{"compound": "Ti₄Nb₂CN₅", "space_group": "No. 12", "system": "(100)-oriented surface, slab thickness = 13.6 Å", "method": "HSEsol", "work function [eV]": 3.20}
{"compound": "Mg₃Zr₄", "system": "thin film exposing the (101) face, film thickness ~9 Å, {771}-oriented with respect to the parent cubic axes, Cd in place of the outermost Mg", "method": "DFT (PBEsol)", "calculated bandgap energy [eV]": 0.00}
{"compound": "Mn4FeNi3Ge4", "space_group": "Imm2", "method": "HSE06 hybrid DFT", "calculated bandgap energy [eV]": 0.00}
{"compound": "Al₂AsSb", "space_group": "No. 156", "system": "(112̄0)-oriented surface, slab thickness = 6.3 Å", "method": "HSE12", "calculated bandgap energy [eV]": 1.47}
{"compound": "Ba2LaRhO6", "space_group": "Fm-3m", "system": "(110) surface, 12.0 Å film", "method": "HSE06 hybrid DFT", "work function [eV]": 3.82}
{"compound": "Zr₃Pd₂Zn", "space_group": "No. 99", "method": "DFT (PBEsol)", "electronic density of states near the Fermi level (within about 0.4 eV) [states/eV per atom]": 0.804}
{"compound": "Ba₂Mg₃Pt₂", "space_group": "No. 12", "method": "r2SCAN meta-GGA", "V/N [Å^3/atom]": 26.5}
{"compound": "CsSrBr₃", "space_group": "No. 148", "method": "PET-OMAD-S+D3(BJ) (machine-learned potential)", "V/N [Å^3/atom]": 39.0}